Calculated properties

PBEsol ΔSCF gives Ca2(PF6)2ClF (space group P-1) a Stokes shift of Ce³⁺ of 0.14 eV.